{"compound": "monoclinic Sc8Ag3AuHg2Al2", "space_group": "Cm", "method": "DFT (r2SCAN)", "density [g/cc]": 6.860, "avg. NN distance rNN [Å]": 2.894, "a-axis length [Å]": 16.18, "length of lattice vector b [Å]": 4.843, "unit-cell parameter c [Å]": 8.377, "conventional unit cell angle β [degrees]": 100.1}
{"compound": "triclinic KNaTaNbS6", "space_group": "P1", "method": "DFT (PBEsol)", "density [g/cc]": 3.965, "avg. NN distance rNN [Å]": 2.467, "a-axis length [Å]": 5.698, "length of lattice vector b [Å]": 6.231, "unit-cell parameter c [Å]": 6.232, "average bond length from Nb to its 5 closest atoms [Å]": 2.369}
{"compound": "monoclinic HfZr4SSe9", "space_group": "Cm", "method": "r2SCAN+D3(BJ)", "density [g/cc]": 5.655, "avg. NN distance rNN [Å]": 2.653, "a-axis length [Å]": 32.59, "length of lattice vector b [Å]": 3.766, "unit-cell parameter c [Å]": 6.153, "conventional unit cell angle β [degrees]": 90.03}
{"compound": "orthorhombic ScInSi2O7", "space_group": "Imma", "method": "DFT (r2SCAN)", "density [g/cc]": 5.284, "avg. NN distance rNN [Å]": 1.852, "a-axis length [Å]": 6.584, "length of lattice vector b [Å]": 6.690, "unit-cell parameter c [Å]": 9.358, "average bond length from In to its 2 closest atoms [Å]": 2.044}
{"compound": "orthorhombic Ti6HfIn", "space_group": "Amm2", "method": "DFT (r2SCAN)", "density [g/cc]": 6.549, "avg. NN distance rNN [Å]": 2.920, "average bond length from In to its 12 closest atoms [Å]": 2.979, "average bond length from Hf to its 12 closest atoms [Å]": 2.967}
{"compound": "rhombohedral Mg2Al3GaO8", "space_group": "R-3m", "method": "DFT (r2SCAN)", "density [g/cc]": 4.017, "avg. NN distance rNN [Å]": 1.927, "a-axis length [Å]": 5.739, "unit-cell parameter c [Å]": 14.23, "average bond length from Al to its 6 closest atoms [Å]": 1.922, "average bond length from Ga to its 6 closest atoms [Å]": 1.984}
{"compound": "orthorhombic Ca2Pt2SiGe5", "space_group": "Amm2", "method": "DFT (r2SCAN)", "density [g/cc]": 7.367, "avg. NN distance rNN [Å]": 2.597, "a-axis length [Å]": 6.221, "length of lattice vector b [Å]": 6.278, "unit-cell parameter c [Å]": 9.944, "average bond length from Ca to its 18 closest atoms [Å]": 3.387}
{"compound": "V2Ga3", "space_group": "P-1", "method": "DFT (r2SCAN)", "density [g/cc]": 7.228, "avg. NN distance rNN [Å]": 2.604, "average bond length from Ga to its 12 closest atoms [Å]": 2.753}
{"compound": "triclinic SnPtTeS3", "space_group": "P1", "method": "rev-vdW-DF2", "density [g/cc]": 6.461, "avg. NN distance rNN [Å]": 2.483, "average bond length from Te to its 3 closest atoms [Å]": 2.728, "average bond length from S to its 3 closest atoms [Å]": 2.540}
{"compound": "Nb8InHgAl2C4", "space_group": "Imm2", "method": "DFT (r2SCAN)", "density [g/cc]": 7.921, "avg. NN distance rNN [Å]": 2.371, "a-axis length [Å]": 3.150, "length of lattice vector b [Å]": 28.29, "unit-cell parameter c [Å]": 5.460, "average bond length from Hg to its 12 closest atoms [Å]": 3.097}
{"compound": "monoclinic Li4S3OH4", "space_group": "Pm", "method": "hybrid DFT (HSE06)", "density [g/cc]": 1.485, "avg. NN distance rNN [Å]": 1.504, "a-axis length [Å]": 5.280, "length of lattice vector b [Å]": 5.776, "unit-cell parameter c [Å]": 5.288, "conventional unit cell angle β [degrees]": 93.49}
{"compound": "monoclinic HfTiNb4Ga6", "space_group": "C2/m", "method": "DFT (r2SCAN)", "density [g/cc]": 8.542, "avg. NN distance rNN [Å]": 2.821, "a-axis length [Å]": 8.119, "length of lattice vector b [Å]": 8.181, "unit-cell parameter c [Å]": 6.286, "conventional unit cell angle β [degrees]": 108.8}
{"compound": "Hf5ZrZn2O2", "space_group": "Amm2", "method": "DFT (r2SCAN)", "density [g/cc]": 11.68, "avg. NN distance rNN [Å]": 2.361, "a-axis length [Å]": 8.770, "length of lattice vector b [Å]": 3.363, "unit-cell parameter c [Å]": 11.05, "average bond length from Zr to its 2 closest atoms [Å]": 2.289}
{"compound": "FeRuPd6Ni4", "space_group": "C2/m", "method": "DFT (r2SCAN)", "density [g/cc]": 10.67, "avg. NN distance rNN [Å]": 2.617, "a-axis length [Å]": 7.624, "length of lattice vector b [Å]": 7.391, "unit-cell parameter c [Å]": 6.001, "conventional unit cell angle β [degrees]": 108.5}
{"compound": "tetragonal ScTiCo8Au2", "space_group": "P-4m2", "method": "DFT (r2SCAN)", "remark": "doubtful", "density [g/cc]": 10.19, "avg. NN distance rNN [Å]": 2.492, "average bond length from Ti to its 16 closest atoms [Å]": 2.823, "average bond length from Sc to its 16 closest atoms [Å]": 2.865}
{"compound": "tetragonal Pd3RhNi4As2P2", "space_group": "I4mm", "method": "DFT (PBEsol)", "density [g/cc]": 9.313, "avg. NN distance rNN [Å]": 2.294, "a-axis length [Å]": 5.064, "unit-cell parameter c [Å]": 12.08, "average distance between each Rh atom and its closest neighbour [Å]": 2.249, "average distance between each Pd atom and its closest neighbour [Å]": 2.366}